{"compound": "Cd2SeTe (11-20)", "space_group": "#160", "system": "4.5 Å thin film", "method": "PBE", "electron affinity [eV]": 3.57}
{"compound": "Ca3BN3 (110)", "space_group": "#123", "system": "5.1 Å thin film", "method": "LDA", "electron affinity [eV]": 2.37}
{"compound": "rutile titanium(IV) oxide (110)", "space_group": "#136", "system": "9.7 Å thin film", "method": "PBEsol", "electron affinity [eV]": 6.02, "experiment": "TiO2 (rutile, P42/mnm): electron affinity 3.9 eV (approximate)"}
{"compound": "GaIn2Sb3Te9", "system": "sheet", "method": "RPBE", "remark": "doubtful", "electron affinity [eV]": 4.42}
{"compound": "InScY2N4 (010)", "space_group": "#12", "system": "8.4 Å thin film", "method": "r2SCAN+D3(BJ)-ATM", "electron affinity [eV]": 2.86}
{"compound": "orthorhombic magnesium germanium nitride (010)", "space_group": "#33", "system": "10.0 Å thin film", "method": "PBE", "electron affinity [eV]": 3.28}
{"compound": "BiNaO2 (001)", "space_group": "#15", "system": "9.6 Å thin film", "method": "PBE+D3", "electron affinity [eV]": 2.62}
{"compound": "elemental silicon-I (110)", "system": "H-capped slab of thickness 5.8 Å", "method": "HSE06", "electron affinity [eV]": 3.10}
{"compound": "germanium(II) selenide", "system": "sheet", "method": "LAK", "electron affinity [eV]": 3.12}
{"compound": "Ba2SnO4", "space_group": "I4/mmm", "system": "(001) surface, 20.2 Å film", "method": "PBEsol", "electron affinity [eV]": 1.45}
{"compound": "rutile tin(IV) oxide (100)", "space_group": "#136", "system": "12.1 Å thin film", "method": "PBE", "electron affinity [eV]": 6.68, "experiment": "SnO2 (P42/mnm): electron affinity 4.8 eV"}
{"compound": "2H-ScCuO2", "space_group": "P63/mmc", "system": "(11-20) surface, 8.0 Å film", "method": "optB86b-vdW", "electron affinity [eV]": 2.29}
{"compound": "SnGeSe4", "system": "sheet", "method": "LDA", "electron affinity [eV]": 5.85}
{"compound": "Ga2TeS", "system": "sheet", "method": "r2SCAN", "remark": "doubtful", "electron affinity [eV]": 3.72}
{"compound": "iron tribromide", "space_group": "#148", "system": "sheet, 2 monolayers", "method": "PBE", "electron affinity [eV]": 6.24}
{"compound": "palladium ditelluride (001)", "space_group": "#205", "system": "6.8 Å thin film", "method": "PBE", "electron affinity [eV]": 4.67}
{"compound": "Al4GeO8", "space_group": "C2/m", "system": "(001) surface, 22.8 Å film", "method": "LAK", "electron affinity [eV]": 3.91}
{"compound": "GeSiO4", "space_group": "Cmmm", "system": "(100) surface, 15.3 Å film", "method": "PBE0@PBE", "electron affinity [eV]": 4.10}
{"compound": "rutile-type zirconium oxide (100)", "system": "9.8 Å thin film", "method": "PBE", "electron affinity [eV]": 3.63, "experiment": "ZrO2 (phase not stated): electron affinity 2.07 eV"}
{"compound": "GaLuO3 (001)", "space_group": "#12", "system": "17.9 Å thin film", "method": "PBE+D3(BJ)", "electron affinity [eV]": 4.70}
{"compound": "hafnium zirconate (110)", "space_group": "#88", "system": "5.4 Å thin film", "method": "HSE06@PBE", "electron affinity [eV]": 1.68}
{"compound": "Ba2AgSb", "space_group": "Fm-3m", "system": "(110) surface, 8.7 Å film", "method": "PBEsol", "electron affinity [eV]": 2.80}
{"compound": "GaInNAs", "system": "(11-20) film, film thickness ~7 Å, plane indexed on the ordered lattice, Sb replacing the outermost As atoms", "method": "PBE", "electron affinity [eV]": 4.25}
{"compound": "Ge2Si3 (001)", "space_group": "#12", "system": "H-capped slab of thickness 10.6 Å", "method": "PBEsol", "electron affinity [eV]": 3.70}
{"compound": "AuTeI (001)", "space_group": "#14", "system": "7.1 Å thin film", "method": "r2SCAN", "electron affinity [eV]": 4.70}
{"compound": "ZnMgO2 (11-20)", "space_group": "#156", "system": "8.2 Å thin film", "method": "HSE06@PBE", "electron affinity [eV]": 3.31}
{"compound": "Hg4MgS5 (100)", "space_group": "#119", "system": "8.3 Å thin film", "method": "PBEsol", "electron affinity [eV]": 4.74}
{"compound": "TiSSe", "space_group": "P63mc", "system": "sheet, 2 layers", "method": "PBEsol", "remark": "doubtful", "electron affinity [eV]": 5.79}
{"compound": "alpha-anhydrous magnesium chloride", "space_group": "#166", "system": "sheet, 4 monolayers", "method": "revPBE+D3(BJ)", "electron affinity [eV]": 2.08}
{"compound": "alpha-PbF2", "space_group": "Pnma", "system": "(010) surface, 3.9 Å film", "method": "LAK", "electron affinity [eV]": 2.11}
{"compound": "TiHfSi2C4 (11-20)", "space_group": "#156", "system": "8.1 Å thin film", "method": "PBE", "electron affinity [eV]": 3.06}
{"compound": "Al2Ga3P4As (11-20)", "space_group": "#160", "system": "3.9 Å thin film", "method": "PBE", "electron affinity [eV]": 3.72}